compound; case; functional; remark; result
interstitial O near the a-HfO2/a-InGaZn4O7 interface; 1.2 Å into the amorphous HfO2 from interface 1, bonded to 2 O at charge +2, bonded to 2 Hf + 1 Zn at charge -2; r2SCAN; "one site in one model; one charge is only metastable; the glass itself may hold the carrier; the defect moves or rebonds away from this site; its depth differs with its charge; the same calculation in HSE06 missed its lab check"; transition level above valence band of amorphous InGaZn4O7 (+2/0) 0.11 eV
vapor-phase conversion of MoO2I2 and AlH3 into MoH(O)2I and AlH2I by exchange of ligands; -; PW6B95-D3(BJ)//ωB97X-D3(BJ); not checked against measurements; reaction enthalpy at 298 K -13.5 kJ/mol
low quartz (SiO2); B_Si–B_Si center, charge -1, spin 1/2, about C1 symmetry, nucleus: O with 2 B at 1.59 to 1.61 Å, with the most spin; HSE06; -; "principal ¹⁷O hyperfine value (smallest in size) 70.6 MHz; principal ¹⁷O hyperfine value (middle in size) 72.7 MHz; principal ¹⁷O hyperfine value (largest in size) -333 MHz; core-polarization part of the isotropic ¹⁷O hyperfine coupling 113 MHz"
one Ba interstitial in carbon-doped oxide (SiCOH) with one in four bridges being CH2; charge +1, mean over cells' lowest sites; r2SCAN; "this method missed its lab check; the glass is a bond-switching model"; distance from Ba to its nearest atom 2.80 Å